| Formula | Space group | Functional | Remark | Result |
|---|---|---|---|---|
| cubic Ru-Fe-Rh-Ga compound RuFeRhGa | F-43m | DFT (PBEsol) | - | elastic stiffness constant C12 184.2 GPa; elastic stiffness constant C44 133.2 GPa; maximum site-projected spin moment 3.085 Bohr magnetons; ν_VRH 0.304; speed of sound (longitudinal, polycrystalline) 5.988 km/s; speed of sound (shear waves, polycrystal) 3.179 km/s |
| MnNiCu2 | I4/mmm | DFT (PBEsol) | - | elastic stiffness constant C12 158.5 GPa; elastic stiffness constant C13 139.6 GPa; elastic stiffness constant C33 233.7 GPa; elastic stiffness constant C44 106.7 GPa; maximum site-projected spin moment 3.419 Bohr magnetons; ν_VRH 0.324 |
| tetragonal Mn-Ag-Al compound MnAgAl2 | P4/mmm | DFT (PBEsol) | - | elastic stiffness constant C12 46.61 GPa; elastic stiffness constant C13 112.1 GPa; elastic stiffness constant C33 118.3 GPa; elastic stiffness constant C44 60.87 GPa; maximum site-projected spin moment 1.954 Bohr magnetons; ν_VRH 0.326 |
| CrMn2Ni | P4/mmm | DFT (PBEsol) | doubtful | elastic stiffness constant C12 163.0 GPa; elastic stiffness constant C13 123.6 GPa; elastic stiffness constant C33 315.9 GPa; elastic stiffness constant C44 98.45 GPa; maximum site-projected spin moment 2.467 Bohr magnetons; ν_VRH 0.305 |
| tetragonal Ir-Co-Zn compound Ir2CoZn | P4mm | DFT (PBEsol) | - | elastic stiffness constant C12 111.0 GPa; elastic stiffness constant C13 193.3 GPa; elastic stiffness constant C33 273.8 GPa; elastic stiffness constant C44 151.5 GPa; maximum site-projected spin moment 1.069 Bohr magnetons; ν_VRH 0.279 |
| Fe2NiAs | I4/mmm | DFT (PBEsol) | - | elastic stiffness constant C12 186.1 GPa; elastic stiffness constant C13 95.03 GPa; elastic stiffness constant C33 215.9 GPa; elastic stiffness constant C44 61.61 GPa; maximum site-projected spin moment 2.370 Bohr magnetons; ν_VRH 0.355 |
| cubic V-Mn-Co compound VMn2Co | Fm-3m | DFT (PBEsol) | doubtful | elastic stiffness constant C12 143.4 GPa; elastic stiffness constant C44 115.2 GPa; maximum site-projected spin moment 1.996 Bohr magnetons; ν_VRH 0.285; speed of sound (longitudinal, polycrystalline) 6.343 km/s; speed of sound (shear waves, polycrystal) 3.480 km/s |
| cubic vanadium chromium manganese silicide (VCrMnSi) | F-43m | DFT (PBEsol) | - | elastic stiffness constant C12 165.4 GPa; elastic stiffness constant C44 141.3 GPa; maximum site-projected spin moment 1.201 Bohr magnetons; ν_VRH 0.280; speed of sound (longitudinal, polycrystalline) 7.419 km/s; speed of sound (shear waves, polycrystal) 4.104 km/s |
| rhombohedral Co-Zn compound Co3Zn | R-3m | DFT (r2SCAN) | - | elastic stiffness constant C12 121.1 GPa; elastic stiffness constant C13 92.65 GPa; elastic stiffness constant C33 337.1 GPa; elastic stiffness constant C44 62.51 GPa; maximum site-projected spin moment 1.892 Bohr magnetons; ν_VRH 0.306 |
| trigonal iron nickel telluride (FeNiTe) | P-3m1 | rVV10 | - | elastic stiffness constant C12 80.49 GPa; elastic stiffness constant C13 19.73 GPa; elastic stiffness constant C33 55.44 GPa; elastic stiffness constant C44 13.95 GPa; ν_VRH 0.324 |
| tetragonal Cr-Co compound CrCo3 | I4/mmm | DFT (PBEsol) | doubtful | elastic stiffness constant C12 189.2 GPa; elastic stiffness constant C13 166.2 GPa; elastic stiffness constant C33 342.2 GPa; elastic stiffness constant C44 207.3 GPa; maximum site-projected spin moment 1.002 Bohr magnetons; ν_VRH 0.236 |
| tetragonal chromium tantalum carbide (CrTaC2) | P4/mmm | DFT (PBEsol) | - | elastic stiffness constant C12 207.2 GPa; elastic stiffness constant C13 101.5 GPa; elastic stiffness constant C33 628.2 GPa; elastic stiffness constant C44 151.9 GPa; maximum site-projected spin moment 1.850 Bohr magnetons; ν_VRH 0.226 |
| cubic Cr-Fe-Al compound Cr2FeAl | F-43m | DFT (PBEsol) | doubtful | elastic stiffness constant C12 152.7 GPa; elastic stiffness constant C44 123.3 GPa; maximum site-projected spin moment 1.095 Bohr magnetons; ν_VRH 0.282; speed of sound (longitudinal, polycrystalline) 7.256 km/s; speed of sound (shear waves, polycrystal) 3.998 km/s |
| NbCoNiAl | F-43m | DFT (PBEsol) | - | elastic stiffness constant C12 189.5 GPa; elastic stiffness constant C44 85.69 GPa; maximum site-projected spin moment 0.516 Bohr magnetons; ν_VRH 0.389; speed of sound (longitudinal, polycrystalline) 5.916 km/s; speed of sound (shear waves, polycrystal) 2.520 km/s |
| RhNiCu2 | I-4m2 | DFT (PBEsol) | - | elastic stiffness constant C12 178.8 GPa; elastic stiffness constant C13 181.3 GPa; elastic stiffness constant C33 269.3 GPa; elastic stiffness constant C44 112.8 GPa; maximum site-projected spin moment 0.550 Bohr magnetons; ν_VRH 0.339 |
| tetragonal Ta-Fe-Pt compound TaFe2Pt | I-4m2 | DFT (PBEsol) | - | elastic stiffness constant C12 236.8 GPa; elastic stiffness constant C13 186.7 GPa; elastic stiffness constant C33 339.4 GPa; elastic stiffness constant C44 111.0 GPa; maximum site-projected spin moment 2.021 Bohr magnetons; ν_VRH 0.350 |
| trigonal Ru-Co-Ag compound Ru2CoAg | P3m1 | DFT (PBEsol) | - | elastic stiffness constant C12 170.1 GPa; elastic stiffness constant C13 120.3 GPa; elastic stiffness constant C33 357.1 GPa; elastic stiffness constant C44 63.44 GPa; maximum site-projected spin moment 1.465 Bohr magnetons; ν_VRH 0.309 |
| tetragonal Ir-Ni compound IrNi3 | P4/mmm | DFT (PBEsol) | - | elastic stiffness constant C12 166.9 GPa; elastic stiffness constant C13 213.9 GPa; elastic stiffness constant C33 292.8 GPa; elastic stiffness constant C44 176.5 GPa; maximum site-projected spin moment 0.514 Bohr magnetons; ν_VRH 0.300 |
| tetragonal Fe-Pd-Au compound FePd2Au | P4/mmm | DFT (r2SCAN) | doubtful: it relaxed to a cell whose proportions differ from the given one's by over 8% | elastic stiffness constant C12 127.8 GPa; elastic stiffness constant C13 158.2 GPa; elastic stiffness constant C33 195.2 GPa; elastic stiffness constant C44 75.56 GPa; maximum site-projected spin moment 3.463 Bohr magnetons; ν_VRH 0.375 |
| NbMnRuIr | F-43m | DFT (r2SCAN) | - | elastic stiffness constant C12 184.5 GPa; elastic stiffness constant C44 129.3 GPa; maximum site-projected spin moment 4.047 Bohr magnetons; ν_VRH 0.305; speed of sound (longitudinal, polycrystalline) 5.573 km/s; speed of sound (shear waves, polycrystal) 2.949 km/s |
| ScFeIrRh | F-43m | DFT (r2SCAN) | - | elastic stiffness constant C12 146.1 GPa; elastic stiffness constant C44 91.37 GPa; maximum site-projected spin moment 3.485 Bohr magnetons; ν_VRH 0.316; speed of sound (longitudinal, polycrystalline) 5.187 km/s; speed of sound (shear waves, polycrystal) 2.691 km/s |
| tetragonal Mn-Pd-Ga compound MnPdGa2 | P4/mmm | DFT (PBEsol) | - | elastic stiffness constant C12 66.46 GPa; elastic stiffness constant C13 132.3 GPa; elastic stiffness constant C33 197.6 GPa; elastic stiffness constant C44 69.99 GPa; maximum site-projected spin moment 2.236 Bohr magnetons; ν_VRH 0.327 |
| rhombohedral manganese zinc carbide (Mn2ZnC) | R-3m | DFT (PBEsol) | - | elastic stiffness constant C12 87.36 GPa; elastic stiffness constant C13 111.0 GPa; elastic stiffness constant C33 294.0 GPa; elastic stiffness constant C44 80.70 GPa; maximum site-projected spin moment 1.837 Bohr magnetons; ν_VRH 0.286 |
| tetragonal titanium tungsten silicide (Ti2WSi2) | P4/mbm | DFT (PBEsol) | doubtful | elastic stiffness constant C12 141.3 GPa |